Simulation summary

According to HSE06 on r²SCAN geometries, CdTe (cadmium(II) telluride) (No. 216) (sheared along [100] on (001), cell otherwise free to relax) (remark: the same calculation in r2SCAN missed its lab check) has an ideal shear strength (estimated at the r2SCAN peak strain) of 5.58 GPa.

At the RPBE level, NbN (niobium mononitride) (No. 225) (sheared along [100] on (001), cell otherwise free to relax) (remark: the same calculation in r2SCAN missed its lab check; in r2SCAN the structure is unstable, or nearly so, even before it's strained; earlier instabilities weren't tested) shows a τ_ideal (true shear stress, first peak) of 7.00 GPa.

At the HSE06 on r²SCAN geometries level, CdS (cadmium(II) sulfide) (No. 216) (sheared along [1-10] on (111), cell otherwise free to relax) (remark: the same calculation in r2SCAN missed its lab check) shows an ideal shear strength (estimated at the r2SCAN peak strain) of 2.85 GPa.

According to r2SCAN meta-GGA, WC (P-6m2) (WC-type structure, in shear on (0001) along [2-1-10], other stresses relaxed) (remark: this method missed its lab check; in r2SCAN an instability sets in before the peak) has a τ_ideal (true shear stress, first peak) of 46.2 GPa and a theoretical shear strength normalised by the shear modulus of 0.145.

At the RPBE level, TaAl3 (I4/mmm) (D022 structure, in shear on (110) along [1-10], other stresses relaxed) (remark: the same calculation in r2SCAN missed its lab check; in r2SCAN an instability sets in before the peak) shows a τ_ideal (true shear stress, first peak) of 9.62 GPa.

According to HSE06 on r²SCAN geometries, ordered Sb-for-N substitution (1 per 8 N sites) in AlN (aluminium nitride) (No. 186) (B4 parent lattice, cell formula Al8N7Sb, cell symmetry P3m1, total charge 0, shear plane (10-10), shear direction [-12-10], all other stresses zero) (remark: not checked against measurements; earlier instabilities weren't tested) has an ideal shear strength (estimated at the r2SCAN peak strain) of 9.65 GPa.

At the RPBE level, MoSi2 (P6222) (C40 structure, in shear on (0001) along [01-10], other stresses relaxed) (remark: the same calculation in r2SCAN missed its lab check; treated as a metal, though r2SCAN gives it a small gap) shows a τ_ideal (true shear stress, first peak) of 23.5 GPa.

At the RPBE level, GaN (gallium(III) nitride) (No. 216) (sheared along [11-2] on (111), cell otherwise free to relax) (remark: the same calculation in r2SCAN missed its lab check; another distortion may set in much earlier) shows a τ_ideal (true shear stress, first peak) of 16.3 GPa.